Formula; Symmetry; Functional; Bulk modulus K [GPa]
ScLi2RbSb2; P-3m1, no. 164; SG4; 29